First-principles data

compound & space group & functional & result & experiment \\
\hline
Sc$_{2}$TaC$_{3}$ & P$\bar{3}$m1 & r²SCAN & crystal density 7.06 g/cm3; signed distance to the hull of all other phases (positive above) 115 meV/atom; E$_{coh}$ per atom 7.11 eV per atom; electronic density of states at the Fermi level N(E$_{F}$) 0.39 per eV per atom & - \\
tetragonal BaO2 & I4/mmm & r²SCAN & crystal density 5.65 g/cm3; signed distance to the hull of all other phases (positive above) -208 meV/atom; E$_{coh}$ per atom 4.66 eV per atom & density 5.43 g/cm³ (tetragonal) \\
FeNi$_{2}$Rh$_{3}$ & Cmmm & r²SCAN & crystal density 10.53 g/cm3; signed distance to the hull of all other phases (positive above) 48 meV/atom; E$_{coh}$ per atom 5.07 eV per atom; electronic density of states at the Fermi level N(E$_{F}$) 1.03 per eV per atom & - \\
Th$_{2}$N$_{2}$Te & I4/mmm & r²SCAN & crystal density 9.26 g/cm3; signed distance to the hull of all other phases (positive above) -365 meV/atom; E$_{coh}$ per atom 6.81 eV per atom & density 9.44 g/cm³ ((Na0.25Bi0.75)2O2Cl type, X-ray density) \\
Zr$_{2}$N & P4/mmm & r²SCAN & crystal density 6.80 g/cm3; signed distance to the hull of all other phases (positive above) 85 meV/atom; E$_{coh}$ per atom 6.69 eV per atom; electronic density of states at the Fermi level N(E$_{F}$) 0.49 per eV per atom & - \\
Fe$_{3}$Co$_{2}$B$_{2}$ & Cmmm & r²SCAN & crystal density 7.60 g/cm3; signed distance to the hull of all other phases (positive above) 57 meV/atom; E$_{coh}$ per atom 5.31 eV per atom; electronic density of states at the Fermi level N(E$_{F}$) 0.51 per eV per atom & - \\
SnTe & Pnma & vdW-DF3-opt2 & crystal density 6.42 g/cm3; signed distance to the hull of all other phases (positive above) 28 meV/atom & SnTe (Fm-3m): density 6.48 g/cm³ \\
TiSn3Ge4O12 & R-3 & r²SCAN & crystal density 4.84 g/cm3; signed distance to the hull of all other phases (positive above) 25 meV/atom; E$_{coh}$ per atom 5.06 eV per atom & - \\
In$_{31}$MoSe$_{40}$S$_{8}$ & P1 & r2SCAN+rVV10 & crystal density 5.86 g/cm3; signed distance to the hull of all other phases (positive above) 81 meV/atom; E$_{coh}$ per atom 3.38 eV per atom; electronic density of states at the Fermi level N(E$_{F}$) 0.00 per eV per atom & - \\
Na$_{2}$CdSnTe$_{4}$ & I$\bar{4}$ & r2SCAN+rVV10 & crystal density 4.41 g/cm3; signed distance to the hull of all other phases (positive above) 38 meV/atom; E$_{coh}$ per atom 2.74 eV per atom & - \\
Zn$_{5}$Te$_{4}$Se & P2$_{1}$ & r²SCAN & crystal density 5.57 g/cm3; signed distance to the hull of all other phases (positive above) 14 meV/atom; E$_{coh}$ per atom 2.51 eV per atom & - \\
ScZr$_{3}$C$_{3}$Cl$_{2}$ & P3m1 & r²SCAN & crystal density 4.89 g/cm3; signed distance to the hull of all other phases (positive above) 13 meV/atom; E$_{coh}$ per atom 6.60 eV per atom; electronic density of states at the Fermi level N(E$_{F}$) 0.20 per eV per atom & - \\
Mo$_{4}$RuPd$_{3}$ & P4mm & GGA-PBEsol & crystal density 11.30 g/cm3; signed distance to the hull of all other phases (positive above) 98 meV/atom; electronic density of states at the Fermi level N(E$_{F}$) 0.60 per eV per atom & - \\
NaNbSiSb & P4/nmm & r2SCAN+rVV10 & crystal density 4.99 g/cm3; E$_{coh}$ per atom 4.26 eV per atom; electronic density of states at the Fermi level N(E$_{F}$) 0.493 per eV per atom & - \\
Cs$_{4}$RbBiNbO$_{3}$ & Pca2$_{1}$ & r2SCAN+rVV10 & crystal density 4.10 g/cm3; signed distance to the hull of all other phases (positive above) 83 meV/atom; E$_{coh}$ per atom 3.75 eV per atom; electronic density of states at the Fermi level N(E$_{F}$) 0.12 per eV per atom & - \\
Co$_{3}$O$_{4}$ & C2/m & r2SCAN+U+rVV10 & crystal density 5.54 g/cm3; signed distance to the hull of all other phases (positive above) 238 meV/atom; electronic density of states at the Fermi level N(E$_{F}$) 0.23 per eV per atom & Co3O4 (cubic, Fd-3m): density 6.11 g/cm³ (298 K) \\
Mg$_{4}$Pd$_{5}$Be & Cmmm & r²SCAN & crystal density 7.16 g/cm3; signed distance to the hull of all other phases (positive above) 39 meV/atom; E$_{coh}$ per atom 3.76 eV per atom; electronic density of states at the Fermi level N(E$_{F}$) 0.29 per eV per atom & - \\
Ta2MnCo5B2 & P4/mbm & r²SCAN & crystal density 11.16 g/cm3; signed distance to the hull of all other phases (positive above) 21 meV/atom; E$_{coh}$ per atom 5.91 eV per atom; electronic density of states at the Fermi level N(E$_{F}$) 0.35 per eV per atom & - \\
Cs$_{2}$MgCl$_{4}$ & I4/mmm & r2SCAN+rVV10 & crystal density 3.35 g/cm3; signed distance to the hull of all other phases (positive above) 1 meV/atom; E$_{coh}$ per atom 3.58 eV per atom & - \\
TlTe$_{2}$ & I4/mcm & r²SCAN & crystal density 7.22 g/cm3; signed distance to the hull of all other phases (positive above) 62 meV/atom; E$_{coh}$ per atom 2.34 eV per atom; electronic density of states at the Fermi level N(E$_{F}$) 0.94 per eV per atom & - \\
Hf$_{3}$GeSi$_{5}$ & Cmcm & r²SCAN & crystal density 8.40 g/cm3; signed distance to the hull of all other phases (positive above) 26 meV/atom; E$_{coh}$ per atom 5.69 eV per atom; electronic density of states at the Fermi level N(E$_{F}$) 0.21 per eV per atom & - \\
Mg7Co2O9 & Cmmm & r2SCAN+U & crystal density 4.25 g/cm3; signed distance to the hull of all other phases (positive above) 0 meV/atom & - \\
TaGa$_{2}$Si & I4/mmm & r²SCAN & crystal density 9.44 g/cm3; signed distance to the hull of all other phases (positive above) 266 meV/atom; E$_{coh}$ per atom 4.60 eV per atom; electronic density of states at the Fermi level N(E$_{F}$) 0.47 per eV per atom & - \\
Ba$_{2}$GaIrO$_{2}$ & P4/nmm & r²SCAN & crystal density 7.84 g/cm3; signed distance to the hull of all other phases (positive above) 51 meV/atom; E$_{coh}$ per atom 5.22 eV per atom; electronic density of states at the Fermi level N(E$_{F}$) 0.16 per eV per atom & - \\
BaSc2TiReRuGe & P4/nmm & r²SCAN & crystal density 7.10 g/cm3; E$_{coh}$ per atom 5.18 eV per atom; electronic density of states at the Fermi level N(E$_{F}$) 0.595 per eV per atom & - \\
Fe3CoAs8 & P2/m & r²SCAN & crystal density 7.50 g/cm3; signed distance to the hull of all other phases (positive above) 1 meV/atom; E$_{coh}$ per atom 3.65 eV per atom; electronic density of states at the Fermi level N(E$_{F}$) 0.11 per eV per atom & - \\
Ta$_{2}$WN$_{5}$ & C2/m & r²SCAN & crystal density 10.20 g/cm3; signed distance to the hull of all other phases (positive above) 73 meV/atom; E$_{coh}$ per atom 6.93 eV per atom; electronic density of states at the Fermi level N(E$_{F}$) 0.17 per eV per atom & - \\
RhTi$_{3}$V$_{4}$S$_{14}$ & P1 & r²SCAN & crystal density 3.67 g/cm3; signed distance to the hull of all other phases (positive above) 25 meV/atom; E$_{coh}$ per atom 4.84 eV per atom & - \\
Ca$_{4}$Al$_{2}$Sb$_{2}$Se$_{3}$ & R$\bar{3}$m & r²SCAN & crystal density 3.85 g/cm3; signed distance to the hull of all other phases (positive above) 25 meV/atom; E$_{coh}$ per atom 4.07 eV per atom & - \\
Sc$_{2}$GeSe & R$\bar{3}$m & r²SCAN & crystal density 4.80 g/cm3; signed distance to the hull of all other phases (positive above) 2 meV/atom; E$_{coh}$ per atom 5.04 eV per atom; electronic density of states at the Fermi level N(E$_{F}$) 0.15 per eV per atom & - \\
HgNb$_{2}$S$_{4}$ & R$\bar{3}$m & r2SCAN+rVV10 & crystal density 5.98 g/cm3; E$_{coh}$ per atom 4.85 eV per atom; electronic density of states at the Fermi level N(E$_{F}$) 0.652 per eV per atom & - \\
MnPt$_{4}$ & C2/m & r²SCAN & crystal density 18.41 g/cm3; signed distance to the hull of all other phases (positive above) 25 meV/atom; electronic density of states at the Fermi level N(E$_{F}$) 0.85 per eV per atom & - \\